r²SCAN+SOC predicts that W10CuAg in Immm, #71 has a density of states N(E) averaged over approximately E_F ± 0.4 eV of 0.693 states/eV per atom.
PBEsol predicts that Ba2SrLa3Ca6 in I4mm, #107 has a density of states N(E) averaged over approximately E_F ± 0.4 eV of 1.500 states/eV per atom.
PBEsol gives Y2MnFe3Al4C2 in Fmmm, #69 a density of states N(E) averaged over approximately E_F ± 0.4 eV of 0.630 states/eV per atom, a Hill-averaged shear modulus G_H of 115.7 GPa, a Young's modulus (Voigt–Reuss–Hill average) of 280.1 GPa, a maximum zone-centre phonon frequency ω_max of the modelled cell of 728.2 cm^-1, an E_mix (ref. YMn2Al2C and YFe2Al2C, both P4/mmm) of 2.829 meV/atom and a Poisson's ratio (Voigt–Reuss–Hill average) of 0.210.
OFR2 gives VMoP2 in Pmm2 (3 + 3 superlattice) a density of states N(E) averaged over approximately E_F ± 0.4 eV of 0.511 states/eV per atom.
r²SCAN gives Ba2SrCu3O6 in C2/m, #12 ((100)-plane biaxial strain: +2.4%) (remark: doubtful: the average over energy may be far from the value at the Fermi level itself, and can even change the other way) a density of states N(E) averaged over approximately E_F ± 0.4 eV of 0.218 states/eV per atom.
PBEsol predicts that TiNb3B4 in Cm, #8 has a density of states N(E) averaged over approximately E_F ± 0.4 eV of 0.289 states/eV per atom, a Hill-averaged shear modulus G_H of 206.0 GPa, a Young's modulus (Voigt–Reuss–Hill average) of 490.1 GPa, a maximum zone-centre phonon frequency ω_max of the modelled cell of 666.3 cm^-1, an E_mix (ref. NbB and TiB, both Cmcm) of -14.02 meV/atom and a Poisson's ratio (Voigt–Reuss–Hill average) of 0.190.
HSE06 gives Y3Ni2O6 in I4/mmm a density of states N(E) averaged over approximately E_F ± 0.4 eV of 0.148 states/eV per atom.
LDA gives Nb4Mo3Pt in Pmmm a density of states N(E) averaged over approximately E_F ± 0.4 eV of 0.752 states/eV per atom.
PBEsol predicts that In4Sn4Bi3Sb in P-43m, #215 (remark: doubtful) has a density of states N(E) averaged over approximately E_F ± 0.4 eV of 0.458 states/eV per atom.
PBEsol predicts that KNa3N4Cl2 in Cm, #8 has a density of states N(E) averaged over approximately E_F ± 0.4 eV of 0.429 states/eV per atom, a Hill-averaged shear modulus G_H of 12.22 GPa, a Young's modulus (Voigt–Reuss–Hill average) of 31.32 GPa, a maximum zone-centre phonon frequency ω_max of the modelled cell of 1882 cm^-1, an E_mix (ref. K2N2Cl and Na2N2Cl, both C2/m) of 11.58 meV/atom and a Poisson's ratio (Voigt–Reuss–Hill average) of 0.281.
vdW-DF2 predicts that AuGa4AlSb6 in P3m1, #156 has a density of states N(E) averaged over approximately E_F ± 0.4 eV of 0.335 states/eV per atom.
HSE06 predicts that TaTiN2 in P-62m, #189 has a density of states N(E) averaged over approximately E_F ± 0.4 eV of 0.486 states/eV per atom.
r²SCAN predicts that Ti3Zn2Cd in Cmmm has a density of states N(E) averaged over approximately E_F ± 0.4 eV of 0.569 states/eV per atom, a near-E_F spin polarization of 12.37 % and a maximum spin magnetic moment on a single atom of 0.903 Bohr magnetons.
r²SCAN+SOC predicts that ZrNbGe in I4/mmm, #139 has a density of states N(E) averaged over approximately E_F ± 0.4 eV of 0.509 states/eV per atom.
MS1 gives AuCu in C2/m, #12 a density of states N(E) averaged over approximately E_F ± 0.4 eV of 0.291 states/eV per atom.
HISS gives La2Fe2Al2C in C2/m, #12 a density of states N(E) averaged over approximately E_F ± 0.4 eV of 0.285 states/eV per atom.